Calculated properties

Co4(H2PO3)(H3PO2)(H2PO2)2Cl5·3H2O (P1) by r2SCAN+U+rVV10 -> shear modulus 14 GPa, Young's modulus 36 GPa
CdSb2O4 (P42/mbc, no. 135) by r2SCAN -> shear modulus 12 GPa, Young's modulus 33 GPa
BiAl(BO3)2 (R-3, no. 148) by r2SCAN -> shear modulus 81 GPa, Young's modulus 210 GPa
BaCuAl3Si3O12 (P-3, no. 147) by r2SCAN -> shear modulus 35 GPa, Young's modulus 93 GPa
Cu3PS4 (I-42m) by r2SCAN -> shear modulus 37 GPa, Young's modulus 98 GPa
LuNi3B2 (Cmmm) by r2SCAN -> shear modulus 110 GPa, Young's modulus 282 GPa
Sr2CoUO6 (P21/c, no. 14) by r2SCAN+U -> shear modulus 50 GPa, Young's modulus 132 GPa
KHf3TaC3S2 (R3m, no. 160) by r2SCAN -> shear modulus 99 GPa, Young's modulus 242 GPa
MgZr3N4 (Pm-3m, no. 221) by r2SCAN -> shear modulus 176 GPa, Young's modulus 426 GPa
Ra3SnO (Pm-3m) by r2SCAN+rVV10 -> shear modulus 26 GPa, Young's modulus 63 GPa
Li3BiSn2O8 (P43212, no. 96) by r2SCAN -> shear modulus 53 GPa, Young's modulus 129 GPa
SmYGe2 (P21/m, no. 11) by r2SCAN -> shear modulus 58 GPa, Young's modulus 140 GPa
AlZr3Si2Se3 (P-4m2, no. 115) by r2SCAN -> shear modulus 76 GPa, Young's modulus 186 GPa
Ho3Er2Se6 (C2/m, no. 12) by r2SCAN+rVV10 -> shear modulus 46 GPa, Young's modulus 114 GPa
KScIr5Ge2 (P4/mmm) by r2SCAN -> shear modulus 54 GPa, Young's modulus 129 GPa
SnTa2TeO10 (P1, no. 1) by r2SCAN -> shear modulus 82 GPa, Young's modulus 204 GPa
Ca3ZnO (Pm-3m, no. 221) by r2SCAN -> shear modulus 32 GPa, Young's modulus 79 GPa
V2O5 (P-4m2, no. 115) by r2SCAN+U -> shear modulus 40 GPa, Young's modulus 101 GPa
NaTaN2 (P41212) by r2SCAN -> shear modulus 32 GPa, Young's modulus 85 GPa
Rb2V(PO4)2 (P-1) by r2SCAN+U -> shear modulus 22 GPa, Young's modulus 57 GPa
K2W6Se3S3 (P-3) by r2SCAN+rVV10 -> shear modulus 25 GPa, Young's modulus 64 GPa
Sc2Os3Al (P63/mmc, no. 194) by r2SCAN -> shear modulus 55 GPa, Young's modulus 152 GPa
TlTa2S4 (Pmc21, no. 26) by r2SCAN -> shear modulus 30 GPa, Young's modulus 76 GPa
spinel LiCo2O4 by r2SCAN -> shear modulus 55 GPa, Young's modulus 148 GPa
Pt5Si4 (P21/m, no. 11) by r2SCAN -> shear modulus 66 GPa, Young's modulus 178 GPa
Pt3Ga2Si4 (P-3m1, no. 164) by r2SCAN -> shear modulus 34 GPa, Young's modulus 96 GPa
Mg16Sb8N23F (P1, no. 1) by r2SCAN -> shear modulus 60 GPa, Young's modulus 153 GPa
HgBe3Te4 (I-42m, no. 121) by r2SCAN+rVV10 -> shear modulus 31 GPa, Young's modulus 80 GPa
SnGe19Si12 (I-43m, no. 217) by r2SCAN -> shear modulus 60 GPa, Young's modulus 143 GPa
CrHf2N4 (Fd-3m, no. 227) by r2SCAN -> shear modulus 124 GPa, Young's modulus 315 GPa
LiGa3As2Te2 (F-43m) by r2SCAN+rVV10 -> shear modulus 26 GPa, Young's modulus 66 GPa
LiLu15Ti7WO40 (P1) by r2SCAN -> shear modulus 52 GPa, Young's modulus 137 GPa